CoPt15Se16 [Fmmm] by hybrid DFT (HSE06) → calculated energy gap 0.85 eV
NaCd3O4 [Cmmm] by DFT (r2SCAN) → calculated energy gap 0.00 eV
Ba3GeCl2 [C2/m] by hybrid DFT (HSE06) → calculated energy gap 0.36 eV
Sr2Ca2In2N [I4_1/amd] by hybrid DFT (HSE06) → calculated energy gap 0.00 eV
MgHg2CdSe4 [I-42m] by r²SCAN+rVV10 → calculated energy gap 0.63 eV
CaHf(BO3)2 [R-3] by DD-RSH-CAM with spin-orbit coupling → calculated energy gap 9.18 eV
HoBiTe3 [R3m], start: r²SCAN by GW (G₀W₀@r²SCAN) (remark: 4f levels left out) → calculated energy gap 1.28 eV
NaTaN2 [P2/c] by DFT (r2SCAN) → calculated energy gap 1.71 eV